Calculated properties

## AuTiSc2O (#123)
r2SCAN results
minimum titanium–oxygen bond distance d_min: 2.08 Å
minimum scandium–oxygen bond distance d_min: 2.17 Å
minimum scandium–gold bond distance d_min: 3.01 Å

## Al4Au3CuSr2 (#115)
r2SCAN results
minimum gold–aluminum bond distance d_min: 2.55 Å
minimum copper–aluminum bond distance d_min: 2.55 Å
minimum strontium–gold bond distance d_min: 3.39 Å

## Al2CuRu (#123)
r2SCAN results
minimum copper–aluminum bond distance d_min: 2.57 Å
minimum ruthenium–aluminum bond distance d_min: 2.57 Å

## Mo13Ti3 (#38)
r2SCAN results
smallest molybdenum–molybdenum separation d_min: 2.68 Å
minimum titanium–molybdenum bond distance d_min: 2.72 Å